First-principles data

Mg2Co3Fe3C2 (P-4m2) by DFT (r2SCAN) => heat of formation 0.1 eV per atom
MoWO6, 2D slab, +1.5% uniaxial strain along a shortest lattice vector by DFT-PBE => harmonic mean of the directional hole effective masses 1.223 m0, energy difference ΔE with respect to the unstrained lattice 1.634 meV per atom, σ_2D (uniaxial, tensile positive) 2.417 N/m